DFT (PBEsol) run on cubic columbium carbide finished: density of states within about 0.2 eV of the Fermi level = 0.360 states/eV per atom, mean Fermi velocity = 8.203 10⁵ m/s
r2SCAN+rVV10 run on Pt-Ag-Sn compound PtAg₃Sn₄ (P2/m) (remark: doubtful: it includes the strain energy of another functional's geometry) finished: energy of formation = -0.11 eV/atom
DFT (PBEsol) run on Ti2NbCo8Cu (Pmm2), -2% biaxial strain in the (001) plane finished: density of states within about 0.4 eV of the Fermi level = 1.314 states/eV per atom, energy relative to the unstrained cell = 11.41 meV/atom, mean in-plane stress, positive in tension = -7.985 GPa
PET-OMat-S (machine-learned potential) run on Fe-Co-Pt-Ni compound Fe₃CoPt₄Ni₄ (Pmm2), -1% [100] uniaxial strain finished: energy relative to the unstrained cell = 0.565 meV/atom, uniaxial stress, positive in tension = -1.391 GPa
PBE+D3(BJ) run on HgClI (P-4m2), +1.5% shear strain between [100] and [001] (remark: doubtful) finished: hole mass (harmonic mean over directions) = 0.548 m_e
GW (G₀W₀@PBE) run on tungsten molybdenum telluride WMoTe₄ (P6̄m2), at p = 4.5 GPa finished: computed band gap = 0.77 eV
DFT (PBEsol) run on zinc-blende indium monoarsenide, -1% [111] uniaxial strain finished: energy relative to the unstrained cell = 0.765 meV/atom, uniaxial stress, positive in tension = -0.824 GPa
MACE-MPA-0 (machine-learned potential) run on HfSiC2 (P63mc) (remark: doubtful: it relaxed to a cell whose proportions differ from the given one's by over 8%) finished: volume = 13.0 Å³/atom
GLLB-SC run on cassiterite (tin(IV) oxide), -3% [001] uniaxial strain finished: computed band gap = 3.26 eV; vs experiment: unstrained SnO2 (P42/mnm): band gap 3.5 eV (approximate)
SCAN run on yttrium scandium gallium nitride Y₂ScGaN₄ (R3m) finished: mean electron mass = 0.33 m_e
TPSS run on gamma′-Fe₃PdN, (001)-plane biaxial strain: +1.5% finished: net moment = 1.64 μB/atom
PET-OMAD-S (machine-learned potential) run on scandium gallium nitride ScGaN₂ (P4/mmm), lattice parameters set to ScAlN₂ values finished: elastic constant C44 = 153.3 GPa